Computed values

1. reaction cymene* → cyclo[C(CH(CH2)(CH3))CHCHC(CH3)CHCH]* + H* on Ru(10-15), cymene: p-cymene: harmonic transition-state theory on optB88-vdW//rev-vdW-DF2 (remark: the same calculation in rev-vdW-DF2 missed its lab check on barriers) log10 of the forward rate coefficient in s⁻¹ at 200 °C 9.3, log10 of the forward rate coefficient in s⁻¹ at 300 °C 10.0, log10 of the forward rate coefficient in s⁻¹ at 400 °C 10.5, log10 k_b (s⁻¹ per site, unit coverages) at 300 °C 5.6, base-10 logarithm of the reactive sticking coefficient at 300 °C 0.0